crystal  system  functional  remark  activation barrier from the separately adsorbed reactants [eV]
the reaction CH2C(N)CHO* + O* → CH2C(N)CO* + OH* on Cu(111)  -  RPBE//rev-vdW-DF2  -  1.41
Si2H6* + F* → SiH3SiH2* + HF* on Mo(110) (7.1 F/nm² precoverage)  1.12 nm² of surface per periodic cell  RPBE//rev-vdW-DF2  the layer rearranges into a higher form than its reference, and a lower one may exist; an adsorbate has partly split; an adsorbed state may be short-lived; it may split as it lands  1.57